Relaxed structures from a DFT study of a Ge vacancy near the interface of SiO2 on Ge(001)

They can include metastable forms and reference structures, such as a clean host or a free molecule. Learned potentials proposed many of the starting structures, and made any amorphous part.

A periodic cell (Ge191H8O142Si60, charge -1, net moment 1 μB), relaxed in HSE06:
401
Lattice="11.3532 11.3532 0 -11.3532 11.3532 0 -0.0758 -0.4005 28.642" pbc="T T T"
O 0.003 5.697 0.378
O -5.699 11.203 0.384
O 5.657 11.211 0.384
O 0.003 17.045 0.373
Ge -1.508 10.11 0.628
Ge 9.846 10.111 0.643
Ge -4.411 6.879 0.795
Ge -4.396 18.223 0.801
Ge -1.056 4.381 0.891
Ge -1.056 15.729 0.885
Ge 3.672 3.685 1.05
Ge -4.652 12.462 1.045
Ge 6.714 12.461 1.047
Ge 1.162 6.787 1.143
Ge -6.832 10.038 1.058
Ge 4.532 10.04 1.06
Ge -9.336 13.196 1.101
Ge 2.027 13.196 1.117
Ge 3.676 15.04 1.057
Ge 1.158 18.138 1.141
Ge -2.895 5.484 2.156
Ge -0.162 8.577 2.155
Ge -2.892 16.828 2.164
Ge -0.164 19.927 2.157
Ge 0.075 2.734 2.305
Ge -5.689 8.329 2.332
Ge 5.68 8.332 2.331
Ge -2.894 11.269 2.27
Ge 8.464 11.27 2.282
Ge 0.077 14.087 2.308
Ge 2.742 5.465 2.43
Ge -8.488 11.29 2.375
Ge 2.884 11.289 2.39
Ge -5.872 14.08 2.376
Ge 5.492 14.082 2.374
Ge 2.74 16.821 2.43
Ge -1.517 7.028 3.59
Ge -1.516 18.383 3.594
Ge 4.213 6.942 3.723
Ge -4.24 9.773 3.721
Ge 1.349 9.841 3.653
Ge 7.124 9.774 3.731
Ge -1.441 12.68 3.661
Ge 9.918 12.68 3.667
Ge -4.305 15.472 3.661
Ge 7.053 15.474 3.66
Ge 4.205 18.294 3.729
Ge 1.343 21.192 3.651
Ge 1.346 4.118 3.883
Ge -7.117 12.623 3.885
Ge 4.261 12.627 3.898
Ge 1.346 15.477 3.886
Ge -0.11 5.622 5.121
Ge -2.857 8.364 5.147
Ge 2.769 8.401 5.092
Ge -0.037 11.252 5.111
Ge -2.876 14.076 5.101
Ge 8.483 14.075 5.105
Ge -5.692 16.896 5.127
Ge 5.656 16.888 5.125
Ge -0.107 16.986 5.125
Ge 2.76 19.755 5.093
Ge -0.033 22.605 5.116
Ge -5.665 11.181 5.184
Ge 5.718 11.186 5.207
Ge -8.559 14.051 5.249
Ge 2.799 14.052 5.248
Ge -2.846 19.724 5.159
Ge -1.49 4.166 6.542
Ge -4.298 6.957 6.549
Ge 1.357 6.993 6.546
Ge -7.159 9.788 6.545
Ge -1.438 9.806 6.538
Ge 4.21 9.79 6.546
Ge -1.494 15.533 6.534
Ge -9.992 12.631 6.601
Ge -4.262 12.644 6.558
Ge 1.355 12.638 6.595
Ge 7.139 12.637 6.599
Ge -7.107 15.492 6.582
Ge 4.251 15.485 6.59
Ge -4.292 18.32 6.554
Ge 1.358 18.355 6.561
Ge -1.423 21.163 6.557
Ge -0.051 2.741 7.965
Ge -2.899 5.547 7.991
Ge 2.803 5.569 7.963
Ge -5.739 8.362 7.95
Ge -0.043 8.4 7.995
Ge 5.641 8.384 7.962
Ge -8.559 11.213 7.993
Ge -2.861 11.216 7.966
Ge 2.79 11.21 7.976
Ge 8.566 11.224 8.038
Ge 5.668 14.047 7.994
Ge -5.694 14.062 7.988
Ge -0.064 14.106 7.951
Ge -2.886 16.921 7.996
Ge 2.796 16.915 7.967
Ge -0.024 19.774 8.024
Ge 1.381 4.137 9.382
Ge -1.481 6.967 9.407
Ge 4.222 6.985 9.382
Ge -4.328 9.793 9.351
Ge 1.369 9.823 9.412
Ge 7.072 9.798 9.386
Ge -7.133 12.64 9.395
Ge 4.227 12.616 9.39
Ge -1.468 12.674 9.357
Ge -4.293 15.499 9.407
Ge 1.379 15.489 9.39
Ge 7.075 15.464 9.422
Ge -1.457 18.335 9.423
Ge 4.227 18.311 9.397
Ge -1.34 1.301 9.472
Ge -9.949 9.825 9.462
Ge -2.85 2.672 10.821
Ge 2.815 2.726 10.816
Ge -0.039 5.541 10.809
Ge 5.649 5.589 10.807
Ge -8.517 8.395 10.828
Ge -2.936 8.393 10.802
Ge 2.805 8.401 10.795
Ge 8.499 8.432 10.849
Ge -5.747 11.181 10.807
Ge 5.64 11.188 10.816
Ge -0.067 11.277 10.791
Ge 2.801 14.039 10.797
Ge -2.884 14.053 10.798
Ge -0.019 16.914 10.83
Ge 5.627 16.877 10.82
Ge -11.215 11.3 10.994
Ge -1.417 4.064 12.224
Ge 4.244 4.146 12.186
Ge -4.355 6.979 12.246
Ge 1.379 6.999 12.184
Ge 7.045 7.004 12.248
Ge -1.547 9.887 12.164
Ge -4.344 12.639 12.173
Ge 1.375 12.64 12.242
Ge 7.086 12.583 12.214
Ge -1.439 15.441 12.203
Ge 4.223 15.435 12.224
Ge 1.406 18.359 12.227
Ge 4.208 9.786 12.256
Ge -7.201 9.858 12.307
Ge 9.926 9.888 12.257
Ge -9.67 12.701 12.539
Ge -0.08 8.495 13.491
Ge -2.895 5.491 13.562
Ge 2.784 5.542 13.574
Ge -5.857 13.916 13.601
Ge 5.664 13.973 13.607
Ge -2.899 16.843 13.565
Ge 2.817 16.879 13.605
Ge 0.08 19.911 13.619
Ge -5.823 8.377 13.716
Ge 5.587 8.373 13.723
Ge 2.757 11.187 13.675
Ge 8.458 11.234 13.739
Ge -2.976 11.251 13.657
Ge -0.037 14.038 13.683
Ge -0.037 2.68 13.765
Ge -7.707 12.419 14.641
Ge -1.476 7.018 14.816
Ge -1.386 18.333 14.787
Ge -4.338 15.359 14.935
Ge -4.247 4.031 14.989
Ge 4.193 12.607 15.047
Ge 1.288 4.285 15.071
Ge 4.116 6.937 15.101
Ge -4.435 9.846 15.103
Ge 1.326 9.758 15.088
Ge -9.702 9.919 15.119
Ge -1.493 12.615 15.081
Ge 1.337 15.553 15.063
Ge -1.432 1.219 15.226
Ge 7.006 9.775 15.152
Ge 4.113 18.295 15.155
Ge 2.968 2.943 16.204
Ge 0.335 6.235 16.221
Ge 0.372 17.504 16.219
Ge 2.226 7.876 16.348
Ge -2.733 8.507 16.258
Ge -2.63 14.338 16.342
Ge 3.042 14.339 16.306
Ge -5.906 16.599 16.302
Ge 5.501 16.622 16.314
Ge -2.63 19.773 16.26
Ge -2.535 3.033 16.431
Ge -6.133 11.219 16.353
Ge 2.181 19.217 16.39
Ge -0.369 10.905 16.474
Ge 5.557 11.232 16.536
Ge -0.242 22.131 16.534
H -1.472 4.126 16.586
H -1.607 15.426 16.682
O -1.477 9.586 16.827
O -7.097 15.378 16.765
O 4.26 15.49 16.864
O -1.461 20.904 16.892
O -5.366 12.592 17.18
O 6.641 12.341 17.379
O -6.827 10.314 17.741
O -3.116 18.899 17.706
O 2.383 2.348 17.783
O -4.85 5.612 17.756
O -0.521 6.072 17.779
O -3.19 7.706 17.75
H 2.525 8.233 17.802
O 4.608 10.453 17.841
O 2.428 13.685 17.846
O -5.013 17.034 17.784
O -0.522 17.344 17.76
O -3.126 13.714 17.923
H 2.533 19.337 17.875
O -3.011 2.745 18.124
O -5.798 7.921 18.116
O 5.715 8.128 18.129
O -0.061 -0.056 18.238
O -0.06 11.32 18.174
Si -4.472 7.029 18.438
Si 6.897 7.056 18.43
Si -4.58 13.253 18.436
Si 7.038 13.293 18.623
O 1.26 4.543 18.736
Si -6.243 9.287 18.849
O 1.182 15.791 18.801
Si 5.168 9.403 18.943
O 5.84 14.285 19.018
O -5.377 14.514 19.012
Si 2.211 3.289 19.078
Si 2.212 14.612 19.145
Si 0.135 5.607 19.174
Si 0.085 16.902 19.18
O -2.428 10.691 19.309
O 8.936 10.563 19.367
Si 10.54 10.712 19.54
Si -0.824 10.77 19.494
O 3.575 3.946 19.598
O -4.9 9.795 19.572
O 3.553 15.349 19.621
O -4.428 12.3 19.719
O 6.382 10.02 19.785
O 0.785 6.907 19.89
O -0.354 9.281 19.916
O 0.761 18.183 19.908
O -0.318 20.576 19.919
O -4.115 6.965 20.037
O -7.325 8.91 19.973
O 4.042 8.892 19.966
O 7.305 12.461 19.976
O -4.102 18.354 20.032
O -0.95 4.911 20.127
Si -3.826 10.862 20.08
Si 5.029 15.064 20.147
Si -6.287 15.165 20.137
O -1.053 16.25 20.107
Si 7.63 10.909 20.231
O 1.623 2.43 20.317
O 1.7 13.727 20.398
O 5.52 5.29 20.532
O 5.612 16.499 20.512
O -0.485 11.785 20.702
O -0.514 0.356 20.78
Si 0.472 8.223 20.775
Si 0.473 19.508 20.786
O -1.788 2.631 21.216
Si -4.468 5.848 21.16
O -1.889 13.973 21.199
Si -4.506 17.266 21.169
Si -1.764 4.241 21.337
O -3.266 4.792 21.302
Si -7.968 8.396 21.349
O 1.84 8.925 21.285
Si -1.855 15.587 21.327
O -3.357 16.147 21.305
O 1.84 20.203 21.309
Si 3.375 8.43 21.352
O 3.332 6.811 21.502
O -6.259 14.362 21.544
O 3.371 18.124 21.482
O 4.976 14.268 21.557
O -3.632 10.703 21.668
O 1.685 4.558 21.822
O 7.868 10.653 21.802
Si -0.954 12.809 21.843
O 1.671 15.896 21.848
Si -0.901 1.448 21.889
Si 1.626 2.912 21.863
Si 1.6 14.251 21.928
O -0.29 7.713 22.118
O -0.304 19.021 22.128
O 0.38 2.172 22.547
Si 2.654 5.705 22.479
O 0.298 13.547 22.543
Si 2.666 17.044 22.471
O -7.185 9.086 22.587
O 4.166 9.116 22.587
O -1.038 4.609 22.742
O -4.863 6.373 22.653
O 6.492 6.448 22.667
O -8.47 13.793 22.741
O -1.1 15.946 22.718
O 2.807 13.798 22.887
Si -7.108 14.644 22.891
Si 4.201 14.614 22.936
O -1.733 11.972 22.985
Si -3.239 11.411 23.064
O 9.677 12.049 23.096
O 3.859 4.849 23.155
Si 8.193 11.436 23.172
O 3.862 16.188 23.159
O -4.2 12.67 23.367
O 7.181 12.674 23.393
O 1.742 6.565 23.501
O 1.769 17.93 23.486
Si 0.358 7.416 23.577
O -6.505 11.5 23.558
O 4.862 11.519 23.561
Si 0.365 18.745 23.579
Si -7.017 10.01 23.903
Si 4.352 10.03 23.907
O -6.266 14.086 24.128
O 5.104 14.091 24.145
Si -1.441 5.16 24.198
O -3.027 5.345 24.157
Si -4.303 6.305 24.18
O -3.437 10.336 24.246
Si -5.57 12.639 24.213
Si 5.805 12.645 24.226
Si -1.456 16.495 24.187
O -3.036 16.728 24.16
Si -4.294 17.709 24.191
O 0.637 8.844 24.264
O 0.615 20.177 24.269
O 7.977 10.394 24.384
O -0.69 6.565 24.454
O -0.658 17.869 24.459
O -3.842 7.79 24.569
O 7.547 7.832 24.584
O -8.461 10.189 24.587
O 2.914 10.202 24.606
O -5.882 9.385 24.886
O 5.497 9.407 24.88
Si -4.278 9.247 25.085
Si 7.094 9.273 25.134
Si -9.721 9.502 25.307
Si 1.649 9.513 25.313
O -1.123 4.155 25.427
O -5.229 5.711 25.392
O -1.145 15.474 25.403
O -5.224 17.113 25.4
O -5.266 12.377 25.786
O 6.103 12.375 25.799
O -3.057 13.791 26.074
O 8.31 13.805 26.074
O -10.544 10.581 26.197
O 0.823 10.589 26.204
O 2.24 8.341 26.256
O 2.234 19.69 26.252
Si -2.145 3.697 26.598
H -1.731 7.914 26.62
O -3.819 9.354 26.643
Si -2.155 15.036 26.591
H -1.723 19.307 26.616
O 7.495 9.325 26.71
Si -4.816 4.975 26.797
Si -4.487 13.418 26.75
Si 6.89 13.411 26.763
O -5.347 14.807 26.824
Si -4.816 16.342 26.789
O -3.187 4.917 26.944
O 6.019 14.791 26.858
O -3.188 16.263 26.933
Si -2.715 8.542 27.526
Si 8.644 8.534 27.552
Si 2.462 8.36 27.848
Si -10.53 10.863 27.795
Si 0.833 10.866 27.803
Si 2.457 19.713 27.843
O -1.41 14.598 27.945
O -1.406 3.249 27.952
O -5.41 5.742 28.102
O 5.952 5.743 28.106
O -9.675 12.203 28.073
O 1.691 12.202 28.089
O -7.396 8.795 28.22
O 3.963 8.795 28.225
O -4.175 12.832 28.203
O 7.219 12.812 28.207
H 3.946 3.639 28.254
H 3.944 14.988 28.258
O 2.073 6.92 28.42
O 2.069 18.274 28.418
O -3.367 7.49 28.539
O -9.872 9.519 28.47
O 1.487 9.519 28.477
O -0.59 11.024 28.544
O 10.756 11.02 28.542
O -3.309 18.788 28.55

A periodic cell (Ge191H8O142Si60, charge -2), relaxed in HSE06:
401
Lattice="11.3532 11.3532 0 -11.3532 11.3532 0 -0.0758 -0.4005 28.642" pbc="T T T"
O 0.01 5.692 0.375
O -5.694 11.202 0.384
O 5.663 11.208 0.38
O 0.01 17.042 0.371
Ge -1.504 10.108 0.635
Ge 9.847 10.106 0.651
Ge -4.405 6.879 0.796
Ge -4.39 18.22 0.802
Ge -1.051 4.378 0.892
Ge -1.051 15.726 0.884
Ge 6.716 12.459 1.05
Ge 3.676 3.68 1.053
Ge 1.167 6.784 1.142
Ge -6.828 10.038 1.06
Ge 4.539 10.038 1.061
Ge -4.649 12.461 1.052
Ge -9.333 13.192 1.106
Ge 2.033 13.193 1.122
Ge 3.681 15.038 1.062
Ge 1.162 18.134 1.146
Ge -2.891 5.481 2.156
Ge -0.157 8.572 2.158
Ge -2.888 16.824 2.165
Ge -0.161 19.923 2.162
Ge 0.079 2.732 2.308
Ge -5.685 8.327 2.334
Ge 5.686 8.33 2.332
Ge -2.89 11.266 2.275
Ge 8.467 11.27 2.286
Ge 0.08 14.085 2.309
Ge 2.747 5.463 2.431
Ge -8.484 11.287 2.38
Ge 2.89 11.284 2.39
Ge -5.87 14.076 2.383
Ge 5.496 14.078 2.379
Ge 2.744 16.817 2.436
Ge -1.512 7.025 3.592
Ge -1.513 18.378 3.598
Ge 4.219 6.939 3.724
Ge -4.237 9.77 3.725
Ge 1.355 9.837 3.655
Ge 7.128 9.771 3.735
Ge -1.436 12.677 3.664
Ge 9.922 12.677 3.672
Ge -4.301 15.469 3.664
Ge 7.059 15.47 3.663
Ge 4.21 18.291 3.733
Ge 1.347 21.188 3.656
Ge 1.351 4.116 3.886
Ge -7.114 12.619 3.892
Ge 4.264 12.62 3.9
Ge 1.349 15.472 3.89
Ge -0.105 5.617 5.125
Ge -2.852 8.358 5.149
Ge 2.773 8.395 5.095
Ge -0.031 11.246 5.112
Ge -2.873 14.072 5.104
Ge 8.488 14.072 5.11
Ge -5.69 16.891 5.131
Ge 5.661 16.883 5.127
Ge -0.103 16.983 5.128
Ge 2.765 19.753 5.099
Ge -0.028 22.602 5.122
Ge -5.663 11.176 5.19
Ge 5.723 11.182 5.211
Ge 2.802 14.044 5.248
Ge -2.842 19.721 5.163
Ge -8.557 14.047 5.255
Ge -1.484 4.162 6.549
Ge -1.434 9.804 6.537
Ge 4.212 9.787 6.549
Ge -1.492 15.531 6.537
Ge -4.295 6.953 6.55
Ge 1.362 6.987 6.552
Ge -7.155 9.783 6.556
Ge -9.986 12.624 6.609
Ge -4.256 12.64 6.562
Ge 1.355 12.635 6.597
Ge 7.144 12.633 6.604
Ge -7.102 15.486 6.588
Ge 4.251 15.478 6.587
Ge -4.29 18.317 6.558
Ge 1.363 18.35 6.564
Ge -1.417 21.159 6.562
Ge -0.046 2.734 7.972
Ge -2.895 5.543 7.994
Ge 2.805 5.559 7.972
Ge -5.73 8.353 7.954
Ge -0.042 8.395 7.995
Ge 5.643 8.382 7.966
Ge -8.556 11.209 8.006
Ge -2.861 11.205 7.968
Ge 2.791 11.207 7.979
Ge 8.574 11.222 8.044
Ge -5.695 14.05 7.995
Ge 5.673 14.046 7.995
Ge -0.064 14.103 7.956
Ge -2.885 16.918 8.002
Ge 2.805 16.909 7.965
Ge -0.014 19.775 8.029
Ge 1.389 4.122 9.397
Ge -1.478 6.964 9.412
Ge 4.223 6.983 9.386
Ge -4.335 9.803 9.355
Ge 1.366 9.82 9.414
Ge 7.075 9.796 9.389
Ge -7.105 12.612 9.412
Ge 4.229 12.617 9.39
Ge -1.474 12.672 9.357
Ge -4.293 15.493 9.409
Ge 1.378 15.492 9.388
Ge 7.08 15.46 9.426
Ge -1.452 18.334 9.423
Ge 4.221 18.306 9.394
Ge -1.327 1.291 9.484
Ge -9.924 9.799 9.477
Ge -2.841 2.671 10.823
Ge -0.038 5.534 10.812
Ge 5.65 5.584 10.81
Ge -8.443 8.415 10.848
Ge -2.944 8.389 10.794
Ge 2.803 8.398 10.797
Ge -5.795 11.096 10.844
Ge 5.643 11.191 10.818
Ge -0.072 11.275 10.792
Ge -2.896 14.04 10.807
Ge 2.801 14.042 10.796
Ge -8.522 14.056 10.823
Ge -0.015 16.918 10.836
Ge 5.634 16.88 10.813
Ge 8.505 8.432 10.852
Ge -11.19 11.29 11.002
Ge -1.415 4.063 12.236
Ge 4.241 4.145 12.189
Ge 1.378 6.995 12.188
Ge 7.047 7.005 12.247
Ge -1.56 9.887 12.16
Ge -4.376 12.609 12.151
Ge 1.372 12.643 12.237
Ge 7.091 12.584 12.216
Ge -1.447 15.442 12.2
Ge 4.224 15.442 12.218
Ge 1.428 18.377 12.202
Ge -4.375 6.999 12.252
Ge 4.205 9.791 12.254
Ge 9.933 9.89 12.259
Ge -7.414 10.025 12.429
Ge -9.635 12.682 12.571
Ge -2.904 5.504 13.547
Ge -0.088 8.496 13.483
Ge 2.782 5.539 13.582
Ge -5.891 8.432 13.623
Ge -5.861 13.909 13.598
Ge 5.664 13.979 13.601
Ge -2.902 16.846 13.572
Ge 2.815 16.888 13.598
Ge 0.097 19.915 13.613
Ge 5.586 8.378 13.717
Ge 2.753 11.192 13.675
Ge 8.468 11.242 13.744
Ge -2.995 11.252 13.652
Ge -0.042 14.042 13.678
Ge -0.019 2.681 13.764
Ge -7.724 12.466 14.675
Ge -1.486 7.024 14.814
Ge -1.378 18.342 14.781
Ge -4.352 15.36 14.936
Ge -4.251 4.044 14.981
Ge 4.194 12.612 15.044
Ge 1.294 4.284 15.093
Ge 4.117 6.947 15.096
Ge -4.472 9.829 15.066
Ge 1.316 9.762 15.081
Ge 7.009 9.775 15.146
Ge -9.7 9.942 15.122
Ge -1.504 12.619 15.069
Ge 1.336 15.558 15.054
Ge 4.127 18.32 15.121
Ge -1.418 1.228 15.232
Ge 2.993 2.971 16.233
Ge 0.329 6.241 16.211
Ge -2.758 8.52 16.238
Ge 0.382 17.513 16.21
Ge 5.447 5.265 16.314
Ge 2.22 7.883 16.339
Ge -6.139 11.227 16.341
Ge -2.635 14.343 16.334
Ge 3.041 14.347 16.298
Ge 5.49 16.637 16.297
Ge -2.622 19.781 16.259
Ge -2.542 3.04 16.421
Ge 2.195 19.222 16.37
Ge -0.386 10.909 16.463
Ge 5.557 11.231 16.532
Ge -0.237 22.137 16.546
H -1.486 4.14 16.584
H -1.612 15.431 16.676
O 4.229 4.099 16.838
O -1.514 9.609 16.819
O 4.255 15.502 16.858
O -1.484 20.934 16.902
O -5.371 12.603 17.175
O 6.648 12.327 17.386
O -4.865 5.618 17.749
O -3.203 7.712 17.735
O -6.826 10.329 17.744
O -3.099 18.918 17.718
O 2.385 2.362 17.803
O -0.514 6.08 17.781
H 2.521 8.242 17.794
O 4.607 10.459 17.843
O 2.433 13.693 17.844
O -4.989 17.053 17.783
O -0.513 17.356 17.756
O -3.126 13.718 17.92
H 2.541 19.333 17.858
O -3.024 2.76 18.118
O -5.808 7.929 18.119
O 5.73 8.145 18.137
O -0.07 11.317 18.168
O -0.068 -0.045 18.255
Si -4.481 7.034 18.427
Si 6.913 7.074 18.433
Si -4.581 13.259 18.429
Si 7.036 13.295 18.619
O 1.308 4.588 18.74
Si -6.25 9.297 18.846
O 1.172 15.787 18.809
Si 5.168 9.415 18.948
O 5.822 14.269 19.013
O -5.374 14.52 19.014
Si 2.205 3.299 19.092
Si 2.214 14.617 19.143
Si 0.153 5.623 19.17
Si 0.083 16.909 19.176
O -2.435 10.689 19.317
O 8.933 10.562 19.387
Si -0.831 10.776 19.491
O -4.91 9.798 19.583
Si 10.538 10.715 19.552
O 3.55 15.364 19.622
O 3.573 3.89 19.683
O -4.433 12.305 19.713
O 6.369 10.042 19.802
O 0.788 6.925 19.896
O -0.356 9.294 19.931
O 0.763 18.183 19.913
O -0.319 20.576 19.924
O -4.117 6.964 20.026
O -7.335 8.922 19.971
O 4.043 8.891 19.968
O 7.316 12.477 19.98
O -4.096 18.37 20.04
O -0.92 4.905 20.125
Si -3.835 10.867 20.081
Si 5.025 15.059 20.142
O -1.063 16.267 20.102
Si 7.626 10.923 20.241
Si -6.267 15.161 20.156
O 1.546 2.459 20.31
O 1.711 13.727 20.398
O 5.518 5.304 20.519
O 5.627 16.483 20.516
O -0.492 11.798 20.695
O -0.512 0.346 20.804
Si 0.474 8.235 20.784
Si 0.472 19.509 20.789
O -1.77 2.633 21.225
Si -4.455 5.846 21.15
O -1.895 13.985 21.191
Si -4.511 17.277 21.166
Si -1.744 4.244 21.332
O -3.243 4.801 21.292
Si -7.969 8.398 21.346
O 1.844 8.934 21.295
Si -1.862 15.599 21.32
O -3.364 16.156 21.306
O 1.837 20.201 21.32
Si 3.377 8.433 21.354
O 3.331 6.814 21.51
O 3.374 18.125 21.474
O 4.961 14.259 21.552
O -6.181 14.386 21.579
O -3.646 10.718 21.672
O 1.674 4.567 21.845
O 7.862 10.668 21.813
Si -0.962 12.82 21.835
O 1.669 15.899 21.846
Si -0.89 1.449 21.905
Si 1.617 2.921 21.858
Si 1.598 14.254 21.924
O -0.285 7.717 22.127
O -0.307 19.021 22.131
Si 2.655 5.708 22.488
O 0.291 13.555 22.535
Si 2.667 17.046 22.463
O 0.393 2.167 22.572
O -4.85 6.37 22.645
O -7.182 9.081 22.587
O 4.171 9.118 22.589
O -1.026 4.615 22.742
O 6.485 6.452 22.669
O -8.443 13.789 22.676
O -1.104 15.953 22.712
O 2.798 13.803 22.895
Si -7.094 14.645 22.888
Si 4.195 14.614 22.933
O -1.743 11.987 22.98
Si -3.247 11.423 23.066
O 9.678 12.059 23.112
O 3.858 4.846 23.16
Si 8.193 11.447 23.183
O 3.863 16.19 23.151
O -4.209 12.679 23.381
O 7.181 12.686 23.403
O 1.75 6.574 23.514
O 1.774 17.933 23.481
Si 0.363 7.42 23.585
O -6.503 11.491 23.565
O 4.864 11.524 23.561
Si 0.368 18.744 23.579
Si -7.013 10 23.905
Si 4.353 10.034 23.908
O -6.296 14.073 24.149
O 5.098 14.096 24.143
Si -1.434 5.159 24.198
O -3.02 5.344 24.154
Si -4.292 6.307 24.172
O -3.436 10.343 24.247
Si -5.579 12.636 24.226
Si 5.802 12.652 24.23
Si -1.457 16.497 24.183
O -3.035 16.739 24.158
Si -4.296 17.715 24.19
O 0.635 8.849 24.272
O 0.616 20.174 24.273
O 7.975 10.404 24.393
O -0.684 6.564 24.46
O -0.65 17.864 24.461
O -3.828 7.793 24.557
O 7.542 7.84 24.582
O -8.456 10.178 24.591
O 2.914 10.208 24.603
O -5.875 9.375 24.885
O 5.496 9.414 24.886
Si -4.269 9.245 25.082
Si 7.093 9.279 25.139
Si -9.718 9.496 25.312
Si 1.652 9.518 25.316
O -1.119 4.15 25.425
O -5.219 5.718 25.387
O -1.149 15.468 25.395
O -5.223 17.115 25.401
O -5.269 12.372 25.797
O 6.098 12.382 25.803
O -3.057 13.786 26.076
O 8.311 13.805 26.074
O -10.538 10.578 26.199
O 0.827 10.594 26.207
O 2.248 8.346 26.256
O 2.233 19.682 26.257
Si -2.141 3.696 26.598
H -1.72 7.917 26.623
O -3.81 9.349 26.64
Si -2.154 15.032 26.589
H -1.719 19.321 26.613
O 7.495 9.326 26.714
Si -4.81 4.982 26.793
Si -4.487 13.416 26.756
Si 6.89 13.416 26.765
O -5.345 14.807 26.821
Si -4.814 16.342 26.789
O -3.18 4.919 26.939
O 6.023 14.798 26.853
O -3.186 16.259 26.928
Si -2.706 8.543 27.529
Si 8.647 8.536 27.555
Si 2.467 8.36 27.848
Si -10.529 10.859 27.798
Si 0.837 10.867 27.808
Si 2.46 19.71 27.848
O -1.403 14.599 27.94
O -1.402 3.248 27.95
O -5.403 5.747 28.096
O 5.955 5.739 28.106
O -9.675 12.199 28.077
O 1.696 12.203 28.092
O -7.393 8.798 28.219
O 3.969 8.791 28.225
O -4.174 12.836 28.21
O 7.217 12.817 28.209
H 3.949 3.63 28.256
H 3.949 14.984 28.262
O 2.074 6.919 28.414
O 2.078 18.271 28.425
O -3.359 7.484 28.535
O -9.871 9.515 28.473
O 1.493 9.519 28.476
O -0.586 11.022 28.545
O 10.755 11.014 28.539
O -3.304 18.775 28.535
